At the HSE06 level, Pt on Al's site in Ga3AlP4 (space group P-43m) (an ordered alloy) shows a closest platinum–phosphorus distance, charge state +1 of 2.30 Å, an off-center displacement of Pt (charge state +1) of 0.22 Å, a closest platinum–phosphorus distance, charge state 0 of 2.31 Å, an off-center displacement of Pt (charge state 0) of 0.20 Å, a closest platinum–phosphorus distance, charge state -1 of 2.32 Å and an off-center displacement of Pt (charge state -1) of 0.01 Å.